Simulation summary

## Hf3TiCN3 (space group P3m1)
r2SCAN results
ρ_calc: 11.66 g cm⁻³
mean distance to the closest neighbouring atom: 2.227 Å
a-axis lattice constant: 3.121 Å
c: 10.77 Å
⟨d⟩ from the Ti site to its 6 NNs: 2.198 Å

## AuInPd (space group R-3m)
MACE-MPA-0 (machine-learned potential) results
lowest optical-branch frequency at the BZ center (negative for an imaginary mode): 29.24 cm^-1